First-principles data

spinel MgCr$_{2}$O$_{4}$ was studied in DFT (r2SCAN), where its ΔE$_{f}$ equals -2.6 eV per atom. Experiment gives it a formation enthalpy of -2.6223 eV/atom (spinel, 298 K).
LiCu3BrCl3 (R3m) was studied in r2SCAN+rVV10, where its ΔE$_{f}$ equals -0.9 eV per atom.
Within DFT (r2SCAN), TaMoC (No. 157) is found to have a ΔE$_{f}$ of -0.4 eV per atom.
AgBiTe$_{2}$ (No. 186) (non-spin-polarized) was studied in r2SCAN+rVV10, where its ΔE$_{f}$ equals -0.2 eV per atom.